DFT results

Task: estimate the PBEsol+D3 result for a free-standing 2D crystal of BiSbSe3 (two layers, turned 180°, Se over Se) (remark: doubtful).
Answer: IP 5.57 eV